First-principles data

Calculations on the band of the umbrella of CH3 bonded to Ru (one mode per cell) at the reacting site after the step InMe3 → InMe2* + Me* on (2×2)-O/Ru(0001), 0.25 ML in hcp hollow sites (1.0 nm² per periodic cell) with rev-vdW-DF2 (remark: such values missed their lab check in r2SCAN+rVV10; the product may have lower forms) yield a harmonic frequency of 1066 cm⁻¹.
With rev-vdW-DF2, we obtain for the band of the N-C stretch of CH3 bonded to N (mixed with the C-C stretch of CH3 bonded to C; 3 modes per cell) at the reacting site after the step Si-H* + Hf(NEtMe)4 → Si-Hf(NEtMe)3* + HNEtMe on H/Si0.5Ge0.5(100)-(2×1) with two H per dimer (one on each atom) (1.2 nm² per periodic cell) (remark: one random arrangement of the alloy; the product may have lower forms) an intensity-weighted harmonic frequency ΣI_iω_i/ΣI_i of 967 cm⁻¹.
With PBEsol, we obtain for the band of the antisymmetric C-H stretch of CH3 bonded to O (4 modes per cell) at the reacting site after the step N-H* + Si(nPr)(OMe)3 → N-Si(nPr)(OMe)2* + MeOH on β-Si3N4(0001) surface terminated with 6.0 NH2 and 6.0 NH per nm² (1.5 nm² per periodic cell) (remark: such values missed their lab check in r2SCAN+rVV10; the product may have lower forms) an intensity-weighted harmonic frequency ΣI_iω_i/ΣI_i of 2989 cm⁻¹.
Calculations on the band of the Si-O stretch of OH bonded to Si (mixed with the bend of OH bonded to Si; motion of the slab's own bonds; the lower in wavenumber of 2 such; 2 modes per cell) at the reacting site before the step O-MoOCl3* + NH3 → O-MoOCl2(NH2)* + HCl (earlier: MoOCl4 binds at O-H and loses Cl as HCl) on α-cristobalite SiO2(101) surface with 4.9 single silanol groups per nm² (1.6 nm² per periodic cell) with rev-vdW-DF2 (remark: such values missed their lab check in r2SCAN+rVV10; less sure, as it couples to atoms that were held) yield an intensity-weighted harmonic frequency ΣI_iω_i/ΣI_i of 863 cm⁻¹.
With rev-vdW-DF2, we obtain for the band of the O-H stretch of weakly hydrogen-bonded OH bonded to Ga (one mode per cell) at the reacting site before the step O-H* + AlMe3 → O-AlMe2* + CH4 on amorphous InGaZnO4 with 6.9 OH per nm² (1.2 nm² cell) (remark: such values missed their lab check in r2SCAN+rVV10; one small patch, and a learned potential made the glass) a harmonic frequency of 3661 cm⁻¹.
With PBEsol, we obtain for the band of the O-H stretch of hydrogen-bonded OH bonded to two Hf (the higher in wavenumber of 2 such; one mode per cell) at the reacting site after the step O-H* + (O)2HfCl2* → (O)3HfCl* + HCl (earlier: HfCl4 binds at O-H and loses Cl as HCl, then the grafted group loses Cl as HCl to another O-H; one surface proton had also moved) on HfO2(001) (monoclinic, hydroxylated, 7.6 bridging OH/nm²) (1.1 nm² per periodic cell) (remark: such values missed their lab check in r2SCAN+rVV10; the product may have lower forms) a harmonic frequency of 3156 cm⁻¹.
With PBEsol, we obtain for the band of the Si-N stretch of N bonded to two C and Si (mixed with the N-C stretch of CH3 bonded to N; N-C stretch of CH2 bonded to C and N; one mode per cell) at the reacting site after the step Si-H* + Hf(NEtMe)4 → Si-NEtMe* + HfH(NEtMe)3 on H–Si(100)(2×1) with one Si–H bond per dimer atom (1.2 nm² per periodic cell) (remark: the product may have lower forms) a harmonic frequency of 668 cm⁻¹.
With r2SCAN, we obtain for a pair made of H at an interstitial site and S at the N position in cubic boron nitride (charge 0, C3v symmetry, local vibrational mode: the highest of 2, mainly a stretch of B-H) a harmonic vibrational frequency of 2923 cm⁻¹, a wavenumber ν̃ in the harmonic approximation for ²H on the defect's H site of 2120 cm⁻¹ and a harmonic local vibrational mode (LVM) frequency with B-10 instead of B-11 at a site 1.14 Å away from the defect's H atom of 2929 cm⁻¹.
With r2SCAN+rVV10, we obtain for the band of the C-H stretch of CH3 bonded to N (the lower in wavenumber of 2 such; one mode per cell) at the reacting site after the step SiMe3(NMe2) → SiMe3* + NMe2* on bare (110) surface of InAs (1.6 nm² per periodic cell) (remark: the product may have lower forms) a harmonic frequency of 2897 cm⁻¹, an anharmonic vibrational frequency in the Morse approximation of 2765 cm⁻¹ and an ω_harm (D in place of H) of 2087 cm⁻¹.
With rev-vdW-DF2, we obtain for the band of the bend of OH bonded to two Al (mixed with the symmetric N-C stretch of CH3 bonded to N; rock of CH3 bonded to N; the higher in wavenumber of 2 such; one mode per cell) at the reacting site after the step O-H* + SiMe2(NMe2)2 → O-SiMe2(NMe2)* + HNMe2 on α-Al2O3(0001) (hydroxylated, bridging OH: 15.3 nm⁻²) (1.4 nm² per periodic cell) (remark: such values missed their lab check in r2SCAN+rVV10; the product may have lower forms) a harmonic frequency of 1001 cm⁻¹.
Calculations on a pair made of H at an interstitial site and the O vacancy in wurtzite beryllium monoxide (charge -3, C1 symmetry, local vibrational mode: the highest of 3, mainly a stretch of Be-H) with HSE06 at r2SCAN's lattice (remark: rough, as the stretch pulls hard on its neighbours) yield a vibrational wavenumber in the harmonic approximation using a cell with 104 sites and a single k point of 2080 cm⁻¹.
With HSE06 at r2SCAN's lattice, we obtain for a pair made of H at an interstitial site and C at the As position in zincblende aluminium arsenide (space group F-43m, #216) (charge 0, C3v symmetry, local vibrational mode: the highest of 9, mainly a stretch of C-H) a vibrational wavenumber in the harmonic approximation using a cell with 64 sites and a single k point of 2815 cm⁻¹.
With rev-vdW-DF2, we obtain for the band of the O-H stretch of weakly hydrogen-bonded OH bonded to Si (6 modes per cell) at the reacting site after the step O-H* + MoO2Cl2 → O-MoO2Cl* + HCl on OH/4H-SiC(0001) (1 ML, Si on-top sites) (1.0 nm² per periodic cell) (remark: an idealized termination; the product may have lower forms) an intensity-weighted harmonic frequency ΣI_iω_i/ΣI_i of 3543 cm⁻¹.
Calculations on a S antisite on the Zn site in zincblende zinc monosulfide (charge +2, Cs symmetry, further mode above the host's phonon bands: the 2nd highest of 7 calculated, largest on an S with 3 Zn and 1 S as neighbours) with r2SCAN (remark: the structure may be metastable in r2SCAN; the ground state's spin is unsure; the defect has a further local mode, which wasn't calculated) yield a harmonic vibrational frequency of 384 cm⁻¹.
With rev-vdW-DF2, we obtain for the band of the bend of GeH bonded to three Ge (8 modes per cell) at the reacting site before the step S-H* + HfCl4 → S-HfCl3* + HCl on 2×1-reconstructed (100) face of germanium with each row consisting of identically oriented SH–Ge–Ge–H dimers (1.3 nm² per periodic cell) an intensity-weighted harmonic frequency ΣI_iω_i/ΣI_i of 510 cm⁻¹.
Calculations on the band of the antisymmetric Mo-O stretch of O bonded to In and Mo (one mode per cell) at the reacting site after the step MoO2Cl2 → MoO2Cl* + Cl* on bare (110) surface of InP (1.5 nm² per periodic cell) with rev-vdW-DF2 (remark: the product may have lower forms) yield a harmonic frequency of 846 cm⁻¹.
With rev-vdW-DF2, we obtain for the band of the symmetric C-H stretch of CH2 bonded to C and Zn (one mode per cell) at the reacting site after the step ZnEt2 → ZnEt* + Et* on clean Ir(111) (1.0 nm² per periodic cell) (remark: such values missed their lab check in r2SCAN+rVV10; the product may have lower forms) a harmonic frequency of 2941 cm⁻¹.
Calculations on the band of the Si-H stretch of SiH bonded to two Ge and Si (one mode per cell) at the reacting site after the step AsH3(g) → AsH2* + H* (at the two atoms of one dimer (bare Si and bare Si)) on clean Si0.25Ge0.75(001)-2×1 (2.5 nm² cell) with r2SCAN+rVV10 (remark: the product may have lower forms) yield a harmonic frequency of 2160 cm⁻¹, an anharmonic vibrational frequency in the Morse approximation of 2080 cm⁻¹ and an ω_harm (D in place of H) of 1554 cm⁻¹.
With r2SCAN+rVV10, we obtain for the band of the symmetric Ti-F stretch of F bonded to three Ti (mixed with the motion of the slab's own bonds; the lower in wavenumber of 2 such; 11 modes per cell) on TiN(111), with a full layer of F in the places of the next N (0.9 nm² per periodic cell) (remark: such values missed their lab check in r2SCAN+rVV10; an idealized termination; less sure, as it couples to atoms that were held) an intensity-weighted harmonic frequency ΣI_iω_i/ΣI_i of 431 cm⁻¹.
Calculations on the band of the symmetric N-C stretch of CH3 bonded to N (the lower in wavenumber of 2 such; one mode per cell) at the reacting site after the step Hf(NMe2)4 → Hf(NMe2)3* + NMe2* on bare AlN(10-10) (0.9 nm² cell) with HSE06-D3(BJ) (remark: the product may have lower forms) yield a harmonic frequency of 932 cm⁻¹.
With HSE06 at r2SCAN's lattice, we obtain for a pair made of the O vacancy and N at the O position in rutile tin(IV) oxide (charge +1, Cs but nearly C2v symmetry, local vibrational mode: the only one) (remark: its lab check passed, but had no case like this) a harmonic vibrational frequency of 842 cm⁻¹.